Calculated properties

1. InGaZnO4 (IGZO) in P2/m, #10, point defect Ag_Ga, ordered cations, spin moment of 0 μB in the 0 charge state and 1 μB in the -1 charge state: DD-r²SCAN (0/-) CTL above the VBM 1.89 eV, (0/-) CTL below the CBM 2.19 eV
2. rhombohedral germanium telluride, point defect F_i: DD-RSH-CAM + a hydrogenic model with r²SCAN's band mass (remark: a lower state may be missing; spin-orbit coupling matters here, and is left out; this method missed its lab check) (0/-) CTL above the VBM 0.00 eV, (0/-) CTL below the CBM 0.55 eV
3. corundum (alumina), point defect Ir_i, net spin moment: 1 μB for charge 0, 0 μB for charge -1, metastable defect configuration for charge 0: r²SCAN (remark: one charge is never the lowest (negative U); this method missed its lab check) (0/-) CTL above the VBM 4.30 eV, (0/-) CTL below the CBM 2.85 eV
4. baddeleyite (zirconia), point defect Mo_i: HSE06 (remark: a lower state may be missing; less sure for a partly filled d or f shell; the host's gap may be too narrow; this method missed its lab check) (3+/2+) CTL above the VBM 2.84 eV, (3+/2+) CTL below the CBM 2.43 eV, (2+/+) CTL above the VBM 3.43 eV, (2+/+) CTL below the CBM 1.84 eV, (+/0) CTL above the VBM 4.25 eV, (+/0) CTL below the CBM 1.02 eV